## Br substituting for one Ti atom in the outermost layer of the Si/Ti-terminated C54-TiSi2(131) surface, shortest axis a, longest axis c, bromine relaxes out of the lattice site
rev-vdW-DF2 results
remark: this method missed its lab check on pure metals; metastable, as the impurity lies lower away from the site
formation energy of substitutional Br on the Ti site relative to HBr(g) − 1/2 H2(g) and Ti(s): 0.21 eV